DD-PBE0 on HSE06 geometries run on c-BN, Be substitutional on B complexed with a Mg substitutional on B, charge -1, spin 1/2, about Cs symmetry, nucleus: Be with 4 N at 1.64 to 1.67 Å, part of the defect, 1.64 Å from the atom with the most spin finished: isotropic part of the beryllium-9 hyperfine coupling tensor = 4.93 MHz, ⁹Be dipolar HFC constant A_dip (A∥ = A_iso + 2A_dip) = -0.97 MHz, ⁹Be quadrupole coupling constant = 0.62 MHz, N↑ − N↓ in the atom's Voronoi cell = 0.002 electrons
r2SCAN on HSE06 geometries run on cubic diamond (C), substitutional B atom complexed with a substitutional Be atom, charge 0, spin 1/2, about Cs symmetry, nucleus: Be with 3 C at 1.60 to 1.68 Å and 1 B at 2.03 Å, part of the defect, 1.68 Å from the atom with the most spin (remark: probably depends on the cell's size) finished: isotropic part of the beryllium-9 hyperfine coupling tensor = 3.24 MHz, ⁹Be dipolar HFC constant A_dip (A∥ = A_iso + 2A_dip) = -2.66 MHz, ⁹Be quadrupole coupling constant = 2.79 MHz, N↑ − N↓ in the atom's Voronoi cell = 0.068 electrons